Within r2SCAN+rVV10, SnS2 (R-3m) is found to have an electrons per atom (filled shells, Sn 5s) of 1.2, a band centre from the valence band top (filled shells, Sn 5s) of -7.56 eV, an electrons per atom (filled shells, Sn 5p) of 2.0, an electrons per atom (filled shells, S 3p) of 4.5 and a band centre from the valence band top (filled shells, S 3p) of -1.95 eV.
NiPt₃Ga (Cmcm) was studied in r2SCAN, where its electrons per atom (filled shells, Ga 4p) equals 2.3 and its band centre from the Fermi level (filled shells, Ga 4p) equals -4.93 eV.